DFT results

Ga3BN2P2 (space group P-4m2) | MACE-MPA-0 (machine-learned potential) | elastic constant C44 66.68 GPa | Poisson's ratio (Hill average) 0.265 | Vickers hardness (empirical estimate) 7.812 GPa | longitudinal speed of sound in a polycrystal 5.899 km/s | transverse speed of sound in a polycrystal 3.334 km/s | elastic Debye temperature 460.0 K
K2SrSnS4 (space group I-42m), (001) in-plane biaxial strain of -4.5%, no out-of-plane cell relaxation | r2SCAN | lowest optical phonon at the zone centre (negative if imaginary) 78.26 cm⁻¹ | mean electronic relative permittivity 4.513 | long-wavelength refractive index (mean over directions) 2.124 | birefringence (extraordinary less ordinary index) 0.069
ZrV5C6 (space group P4/mmm) | PBEsol | formation energy -0.5 eV/atom
InBAl3Sb5 (space group Imm2) | r2SCAN | volume 28 Å³/atom
CoPtCu10 (space group C2/m) | PBEsol+SOC | net magnetic moment 0.1 μB/atom
Ca4Nb2O9 (space group P63/m) | HSE06 | computed smallest direct gap 5.764 eV
ordered Ba0.5Sr1.5Zn (space group P4mm) | PBEsol | bulk modulus 19 GPa
Li2SnGeTe4 (space group Fmm2) | r2SCAN | volume 32 Å³/atom
Ba2CdF6 (space group P-3m1) | SevenNet-0+D3(BJ) (machine-learned potential) | bulk modulus 65 GPa
SrPtO3 (space group Cmcm) | HSE06 | computed band gap 2.8 eV
CaPd2Sb (space group R-3m) | PBEsol (remark: without LO-TO splitting) | highest zone-center phonon frequency 206 cm-1
Ag2ZnSnS3Se (space group Cm) | LAK (remark: doubtful) | hole mass (harmonic mean over directions) 0.428 m_e
Ti4C2AsP (space group P-6m2) | PET-OMAD-S (machine-learned potential) | bulk modulus 177 GPa
Rb2PdH2 (space group I4/mmm) | PBEsol (remark: doubtful) | static dielectric constant 10
ordered In0.25Al0.75Sb (space group P-4m2) | PET-OMAD-S (machine-learned potential) | bulk modulus 49 GPa
Ga5AlN2P4 (space group P3m1), fixed Ga5AlN2As4 cell | PBEsol | lowest optical phonon at the zone centre (negative if imaginary) 50.37 cm⁻¹